Calculated properties

| compound | symmetry | theory | result |
|---|---|---|---|
| cobalt(II) iodate | P2_1 | r2SCAN meta-GGA | cobalt 3d occupation number per atom 7.2; centre of gravity of the occupied Co 3d states with respect to the top of the valence band -1.99 eV; iodine 5p occupation number per atom 2.1; centre of gravity of the occupied I 5p states with respect to the top of the valence band -6.62 eV; oxygen 2p occupation number per atom 4.8; centre of gravity of the occupied O 2p states with respect to the top of the valence band -4.08 eV |
| K2PuSbS4 | P2/m | r2SCAN+rVV10 shifted to the HSE06 gap | refractive index at 589 nm normal to the ab plane 2.40; real part of the refractive index for E ∥ a at 589 nm 2.71; index of refraction for b-polarized light (589 nm) 2.84 |
| GaHf5S8 | C2/m | r2SCAN meta-GGA | density of states at the Fermi level with spin-orbit coupling 0.52 per eV per atom |
| Sr5Zn | P4/mmm | r2SCAN meta-GGA | bulk modulus K 15 GPa |